r2SCAN run on LiTlF₄ (I4₁/a, #88) finished: CBM effective mass = 0.58 m_e
r2SCAN+rVV10 run on Sr₈Bi₅Sb (I4̄, #82) finished: DOS(EF) = 0.79 per eV per atom